First-principles data

breaking of the P–F bond in aqueous [PH(O)2-F]⁻ by the OH⁻ ion, 3 more waters included explicitly, 1 mol dm⁻³ etchant, proceeds directly with no adduct | DLPNO-CCSD(T)/CBS//B3LYP-D4 plus ωB97M-V/SMD solvation (remark: this method missed its lab check; the change with temperature is unreliable; continuum solvation is poor at so high a charge) | log10(k_Eyring/s⁻¹) per bond at 80 °C with 1 mol/L etchant -1.9
β-Si3N4, interstitial oxygen complexed with interstitial hydrogen, total magnetic moment 1 μB for q = -2 and 0 μB for q = -3, metastable configuration at q = -3 | DFT-HSE06 (remark: one charge is never the lowest (negative U); the pair isn't bound at some charges; from an extrapolated curve; such barriers missed their lab check, and real ones can be far lower) | Marcus activation energy for electron capture by the defect in charge state -2 0.38 eV | Marcus activation energy for hole capture by the defect in charge state -3 2.10 eV
interstitial hydrogen in amorphous indium gallium zinc oxide (In:Ga:Zn = 1:1:2), Δμ = 0 relative to ½H2, EF = CBM, sample 1 with 162 atoms | HISS (remark: a learned potential made the glass; the activation energy is too high, to judge by measurements) | sum of the lowest formation energy and the long-range migration barrier, charge +1 0.70 eV
rutile TiO2/ZrO2 (100) superlattice, Pc phase at zero stress, repeating sequence of 2 and 2 cation layers, referred to the undistorted rutile axes | r²SCAN+rVV10 (remark: not checked against measurements) | a-axis length 4.716 Å | unit cell parameter b 4.705 Å | c-axis lattice constant 3.154 Å | formula unit volume Vfu 34.99 Å3 | maximum deviation of the cell angles from 90° 0.2 degrees